{"formula": "elementary step CHCHC* + * → CHC* + CH* on tetragonal MoSi2(112) with Si termination", "xc": "rev-vdW-DF2", "remark": "a much lower path may exist", "C-C distance in the transition state (breaking bond) [Å]": 2.09, "magnitude of the transition state's imaginary frequency (rigid slab) [cm-1]": 366, "net Bader charge on the adsorbate in the transition state [e]": -3.60, "zero-point correction to the forward barrier [eV]": -0.10}
{"formula": "CCHCHCCHC* → CCHCHC* + CHC* on Ru(0001) precovered with 9.8 O atoms/nm²", "case": "1.02 nm² cell", "xc": "rev-vdW-DF2", "remark": "the layer rearranges into a higher form than its reference, and a lower one may exist; the barrier may be too low, as DFT didn't follow the whole path", "C-C distance in the transition state (breaking bond) [Å]": 2.14, "magnitude of the transition state's imaginary frequency (rigid slab) [cm-1]": 120, "net Bader charge on the adsorbate in the transition state [e]": -0.88, "zero-point correction to the forward barrier [eV]": -0.09}
{"formula": "scission of a ring bond in cyclo[CH(O)CHCHCHCH]*, yielding CHCHCHCHCHO*, on Cu(111)", "xc": "rev-vdW-DF2", "C-C distance in the transition state (breaking bond) [Å]": 2.15, "magnitude of the transition state's imaginary frequency (rigid slab) [cm-1]": 305, "net Bader charge on the adsorbate in the transition state [e]": -0.72, "zero-point correction to the forward barrier [eV]": -0.07}
{"formula": "the reaction CCCC* → CCC* + C* on Ru/Si-terminated CsCl-type RuSi(110)", "xc": "rev-vdW-DF2", "remark": "the surface itself rearranges", "C-C distance in the transition state (breaking bond) [Å]": 2.18, "magnitude of the transition state's imaginary frequency (rigid slab) [cm-1]": 348, "net Bader charge on the adsorbate in the transition state [e]": -2.95, "zero-point correction to the forward barrier [eV]": -0.07}
{"formula": "the reaction C2* → 2 C* on Al/Co-terminated CoAl(110)", "xc": "rev-vdW-DF2", "remark": "the saddle has no imaginary mode on a rigid slab; the surface itself rearranges", "C-C distance in the transition state (breaking bond) [Å]": 2.00, "zero-point correction to the forward barrier [eV]": -0.05}
{"formula": "scission of a ring bond in cyclo[C(CH2CH3)(O)CCCHCHCH]*, yielding CH3CH2C(O)CCCHCHCH*, on Mo(321)", "xc": "rev-vdW-DF2", "C-C distance in the transition state (breaking bond) [Å]": 2.04, "magnitude of the transition state's imaginary frequency (rigid slab) [cm-1]": 309, "net Bader charge on the adsorbate in the transition state [e]": -2.29, "zero-point correction to the forward barrier [eV]": -0.05}
{"formula": "the reaction CCCHCHCC* → CCHCHCC* + C* on Al/Ni-terminated NiAl(110)", "xc": "rev-vdW-DF2", "C-C distance in the transition state (breaking bond) [Å]": 2.16, "magnitude of the transition state's imaginary frequency (rigid slab) [cm-1]": 149, "net Bader charge on the adsorbate in the transition state [e]": -3.65, "zero-point correction to the forward barrier [eV]": -0.03}
{"formula": "the reaction CHCCH* → CHC* + CH* on Ni/Si-terminated NiSi(111) precovered with 10.4 Si per nm²", "case": "1.16 nm² cell", "xc": "rev-vdW-DF2", "remark": "the surface itself rearranges", "C-C distance in the transition state (breaking bond) [Å]": 3.16, "magnitude of the transition state's imaginary frequency (rigid slab) [cm-1]": 33, "net Bader charge on the adsorbate in the transition state [e]": -3.91, "zero-point correction to the forward barrier [eV]": -0.12}
{"formula": "reaction C2H2* → 2 CH* on N-terminated ε-TaN(10-11)", "xc": "rev-vdW-DF2", "remark": "a much lower path may exist", "C-C distance in the transition state (breaking bond) [Å]": 2.51, "magnitude of the transition state's imaginary frequency (rigid slab) [cm-1]": 144, "net Bader charge on the adsorbate in the transition state [e]": -0.88, "zero-point correction to the forward barrier [eV]": -0.06}
{"formula": "elementary step C2H2_ad → 2 CH_ad on Si-terminated Mo3Si(110)", "xc": "rev-vdW-DF2", "C-C distance in the transition state (breaking bond) [Å]": 2.16, "magnitude of the transition state's imaginary frequency (rigid slab) [cm-1]": 286, "net Bader charge on the adsorbate in the transition state [e]": -1.87, "zero-point correction to the forward barrier [eV]": -0.09}
{"formula": "CCCC* → CCC* + C* on Si-terminated tetragonal WSi2(112)", "xc": "rev-vdW-DF2", "remark": "the surface itself rearranges; the barrier may be too low, as DFT didn't follow the whole path; the barrier may be far too high, as the path may not begin at the reactant's lowest pose", "C-C distance in the transition state (breaking bond) [Å]": 2.17, "magnitude of the transition state's imaginary frequency (rigid slab) [cm-1]": 151, "net Bader charge on the adsorbate in the transition state [e]": -4.06, "zero-point correction to the forward barrier [eV]": -0.09}
{"formula": "carbon-depositing step CHC* → CH* + C* on mixed aluminum/iridium-terminated IrAl(110)", "xc": "rev-vdW-DF2", "C-C distance in the transition state (breaking bond) [Å]": 2.19, "magnitude of the transition state's imaginary frequency (rigid slab) [cm-1]": 174, "net Bader charge on the adsorbate in the transition state [e]": -2.00, "zero-point correction to the forward barrier [eV]": -0.07}
{"formula": "scission of a ring bond in cyclo[CCCHCHCCHCHCH]*, yielding CCHCHCHCCHCHC*, on Rh(111)", "xc": "rev-vdW-DF2", "C-C distance in the transition state (breaking bond) [Å]": 1.95, "magnitude of the transition state's imaginary frequency (rigid slab) [cm-1]": 526, "net Bader charge on the adsorbate in the transition state [e]": -0.64, "zero-point correction to the forward barrier [eV]": -0.05}
{"formula": "breakdown of CCN already adsorbed on iridium (111) into CN* and adsorbed C", "xc": "rev-vdW-DF2", "C-C distance in the transition state (breaking bond) [Å]": 1.83, "magnitude of the transition state's imaginary frequency (rigid slab) [cm-1]": 312, "net Bader charge on the adsorbate in the transition state [e]": -0.65, "zero-point correction to the forward barrier [eV]": -0.06}
{"formula": "the reaction chain-C6* → 2 CCC* on Al-terminated RuAl(100)", "case": "chain-C6: a chain of bare carbon atoms", "xc": "rev-vdW-DF2", "C-C distance in the transition state (breaking bond) [Å]": 2.27, "magnitude of the transition state's imaginary frequency (rigid slab) [cm-1]": 258, "net Bader charge on the adsorbate in the transition state [e]": -4.98, "zero-point correction to the forward barrier [eV]": -0.07}
{"formula": "the reaction CCHCHCHC* → CHCHCHC* + C* on Si-terminated C49-TiSi2(021) (axes a < c < b)", "xc": "rev-vdW-DF2", "C-C distance in the transition state (breaking bond) [Å]": 2.16, "magnitude of the transition state's imaginary frequency (rigid slab) [cm-1]": 233, "net Bader charge on the adsorbate in the transition state [e]": -4.06, "zero-point correction to the forward barrier [eV]": -0.03}
{"formula": "CH3N(C)CH2CCH* → CH3N(C)CH2C* + CH* on Ni(111)", "xc": "rev-vdW-DF2", "C-C distance in the transition state (breaking bond) [Å]": 1.94, "magnitude of the transition state's imaginary frequency (rigid slab) [cm-1]": 455, "net Bader charge on the adsorbate in the transition state [e]": -0.89, "zero-point correction to the forward barrier [eV]": -0.07}
{"formula": "CHCHCHC(ads) → CHCHC(ads) + CH(ads) on HfSi(210) (Si termination, cell axes b < c < a)", "xc": "rev-vdW-DF2", "C-C distance in the transition state (breaking bond) [Å]": 2.10, "magnitude of the transition state's imaginary frequency (rigid slab) [cm-1]": 371, "net Bader charge on the adsorbate in the transition state [e]": -3.23, "zero-point correction to the forward barrier [eV]": -0.09}
{"formula": "splitting of CH3CH* into CH3* + CH* on the mixed nitrogen/titanium-terminated TiN(100) surface", "xc": "rev-vdW-DF2", "C-C distance in the transition state (breaking bond) [Å]": 2.24, "magnitude of the transition state's imaginary frequency (rigid slab) [cm-1]": 314, "net Bader charge on the adsorbate in the transition state [e]": -0.29, "zero-point correction to the forward barrier [eV]": -0.09}
{"formula": "reaction C2* → 2 C* on Si-terminated PtSi(011) (axes b < a < c)", "xc": "rev-vdW-DF2", "remark": "the surface itself rearranges", "C-C distance in the transition state (breaking bond) [Å]": 2.06, "magnitude of the transition state's imaginary frequency (rigid slab) [cm-1]": 211, "net Bader charge on the adsorbate in the transition state [e]": -2.89, "zero-point correction to the forward barrier [eV]": -0.06}
{"formula": "the reaction CCCC* → CCC* + C* on Si-terminated TaSi2(10-12)", "xc": "rev-vdW-DF2", "remark": "the surface itself rearranges", "C-C distance in the transition state (breaking bond) [Å]": 1.91, "magnitude of the transition state's imaginary frequency (rigid slab) [cm-1]": 427, "net Bader charge on the adsorbate in the transition state [e]": -4.83, "zero-point correction to the forward barrier [eV]": -0.08}
{"formula": "CH2C(O)CHCC* → CCCHCO* + CH2* on Co(0001)", "xc": "rev-vdW-DF2", "C-C distance in the transition state (breaking bond) [Å]": 1.97, "magnitude of the transition state's imaginary frequency (rigid slab) [cm-1]": 384, "net Bader charge on the adsorbate in the transition state [e]": -1.65, "zero-point correction to the forward barrier [eV]": -0.12}
{"formula": "C6* chain cleavage to CCCC* and C2* over Co/Si-terminated CoSi(100)", "case": "chain-C6: a chain of bare carbon atoms", "xc": "rev-vdW-DF2", "remark": "the barrier may be far too high, as the path may not begin at the reactant's lowest pose", "C-C distance in the transition state (breaking bond) [Å]": 2.08, "magnitude of the transition state's imaginary frequency (rigid slab) [cm-1]": 430, "net Bader charge on the adsorbate in the transition state [e]": -3.42, "zero-point correction to the forward barrier [eV]": -0.07}
{"formula": "reaction C2H4* → 2 CH2* on Si-terminated MnP-type RhSi(011) (axes b < a < c)", "xc": "rev-vdW-DF2", "C-C distance in the transition state (breaking bond) [Å]": 2.08, "magnitude of the transition state's imaginary frequency (rigid slab) [cm-1]": 401, "net Bader charge on the adsorbate in the transition state [e]": -0.85, "zero-point correction to the forward barrier [eV]": -0.08}